Crystal; Symmetry; Theory; Result
tetragonal Y2Pt4ZnSi3; P-4m2; r²SCAN; resistivity × MFP, worst axis 29.4 ×10⁻¹⁶ Ω m²
CaCoNpO6; P-31c; r²SCAN+U; average volume per atom 12.9 A^3/atom